Calculated properties

Task: estimate the optB88-vdW on rev-vdW-DF2 geometries result for an ordered monolayer of the phosphonic acid C10H6F17O3P (R-PO(OH)2 → RPO3* + H2, R = 1H,1H,2H,2H-perfluorodecyl) on bare Cu(111) (3.64 molecules per nm², 2 per cell) (remark: not checked against measurements; noisy by about 0.05 eV).
Answer: substrate work function before coating 5.06 eV